First-principles data

vdW-DF2 predicts that Ag2NiSn (space group No. 129) has a calculated energy gap of 0.00 eV.
HSE03 gives a freestanding sheet of GaSbSeTe2 a calculated energy gap of 0.41 eV.
PW91 predicts that HfTaN2 (space group No. 38) ([001] axis strained uniaxially by +1%) has a calculated energy gap of 0.00 eV.
LDA gives LiBaAs (space group P-6m2) a calculated energy gap of 0.44 eV.